1. TiV4W (#216): PET-OMat-S (machine-learned potential) lowest zone-center optical phonon frequency (negative if imaginary) 159.3 cm⁻¹
2. KHgN3O6 (#146): DFT (PBEsol) lowest zone-center optical phonon frequency (negative if imaginary) 62.73 cm⁻¹, mean high-frequency relative permittivity 3.665, isotropically averaged refractive index n(λ → ∞) 1.914, optical birefringence (extraordinary minus ordinary) -0.035